DFT results

Within RPBE ΔSCF on r²SCAN+rVV10 geometries, a surface Cu atom (bonded to 9 Cu, and to N of the adsorbate; 0.1 Å above the adsorbate-free surface's top heavy atom; one of 2 alike) beside intact adsorbed benzotriazole on uncovered (111) face of copper (areal coverage of 1.14 per square nanometer) (remark: its lab check passed, but had no case like this) is found to have a binding energy of the Cu 2p3/2 photoemission line (zero at the Fermi level, calibrated using one measured line) of 932.65 eV and a Cu 2p3/2 BE shift from the substrate signal of -0.16 eV.